First-principles data

| Crystal | Symmetry | Method | Theoretical band gap with spin-orbit coupling [eV] |
|---|---|---|---|
| Na<sub>2</sub>PuS<sub>4</sub>Sn | P2/m | r2SCAN meta-GGA | 0.00 |
| C<sub>6</sub>Ti<sub>5</sub>W | C2/m | r2SCAN meta-GGA | 0.00 |
| Ca2Pd3Sn2 | C2/m | r2SCAN meta-GGA | 0.00 |
| AuBi<sub>2</sub>In<sub>8</sub> | C2/m | r2SCAN meta-GGA | 0.00 |
| SnTaV<sub>2</sub> | P4/mmm | r2SCAN meta-GGA | 0.00 |
| Au<sub>2</sub>FeY<sub>5</sub> | Pbam | r2SCAN meta-GGA | 0.00 |
| Bi<sub>2</sub>Pd<sub>7</sub> | P4<sub>2</sub>/mnm | r2SCAN meta-GGA | 0.00 |
| UHO | F-43m | r2SCAN meta-GGA | 0.00 |